Simulation summary

Li2TiF6 (space group P42/mnm), -0.5% uniaxial strain along [100] by GGA-PBE -> softest optical mode frequency at q = 0 (negative if unstable) 76.41 cm-1, ⟨ε<sub>∞</sub>⟩ 2.427, long-wavelength index of refraction (isotropic average) 1.558
orthorhombic GeZrO<sub>4</sub> (space group Cmmm) by MACE-MPA-0 (machine-learned potential) -> softest optical mode frequency at q = 0 (negative if unstable) 134.6 cm-1
orthorhombic LiH<sub>2</sub>OCl (space group Cmcm), ε<sub>biax</sub> = +1.5% in the (100) plane by PET-OMat-S (machine-learned potential) -> softest optical mode frequency at q = 0 (negative if unstable) 60.32 cm-1
orthorhombic hafnium(IV) silicate (space group Cmmm), biaxially strained by -3% in the (001) plane, cell otherwise fixed by PET-OMAD-S (machine-learned potential) -> softest optical mode frequency at q = 0 (negative if unstable) 61.31 cm-1
tetragonal ordered Ga<sub>0.5</sub>Al<sub>0.5</sub>P (space group P-4m2) by PBE+D3(BJ) -> softest optical mode frequency at q = 0 (negative if unstable) 116.9 cm-1
tetragonal AgCu (space group P4/mmm) by EAM (force field) -> softest optical mode frequency at q = 0 (negative if unstable) 138.0 cm-1
hexagonal close-packed yttrium by GGA-PBEsol -> softest optical mode frequency at q = 0 (negative if unstable) 89.70 cm-1
rhombohedral Zn<sub>6</sub>TeSe<sub>5</sub> (space group R32) by MACE-MPA-0 (machine-learned potential) -> softest optical mode frequency at q = 0 (negative if unstable) -26.84 cm-1
tetragonal WPt (space group P4/mmm), ε_[110] = -4.5%, uniaxial by r²SCAN -> softest optical mode frequency at q = 0 (negative if unstable) 83.76 cm-1
CuBr (space group Pa-3), at 6 GPa by GFN1-xTB (tight binding) -> softest optical mode frequency at q = 0 (negative if unstable) 44.74 cm-1
orthorhombic NiAl<sub>2</sub> (space group Immm) by GGA-PBE -> softest optical mode frequency at q = 0 (negative if unstable) 198.1 cm-1
AlIn2GaAs4 (space group P-42m) by r²SCAN -> softest optical mode frequency at q = 0 (negative if unstable) 56.10 cm-1
hexagonal HfSiC<sub>2</sub> (space group P6<sub>3</sub>mc) by SevenNet-l3i5 (machine-learned potential) -> softest optical mode frequency at q = 0 (negative if unstable) 45.81 cm-1
w-indium mononitride, at a pressure of 3 GPa by PBE+D3(BJ) -> softest optical mode frequency at q = 0 (negative if unstable) 80.41 cm-1
rhombohedral zinc silicon nitride (space group R3m), ε_[11-20] = -0.75%, uniaxial by GGA-PBEsol -> softest optical mode frequency at q = 0 (negative if unstable) 161.1 cm-1
t-zirconium(IV) oxide, ε_[100] = +1%, uniaxial by GGA-PBEsol -> softest optical mode frequency at q = 0 (negative if unstable) 90.80 cm-1, ⟨ε<sub>∞</sub>⟩ 5.597, long-wavelength index of refraction (isotropic average) 2.366; vs experimental value: ZrO2 (tetragonal, P42/nmc): refractive index 2.05 (film, visible region, approximate); unstrained ZrO2 (tetragonal, P42/nmc): electronic permittivity 4.9 (average over directions)